(10-10) Ga3PAs2 surface in P6_3mc, 3.4 Å thick layer; PET-OMat-S+D3(BJ) (machine-learned potential); surface energy per unit area 0.64 J/m²
(100) tetragonal hafnia surface, 10.8 Å thick layer; r²SCAN; surface energy per unit area 1.27 J/m²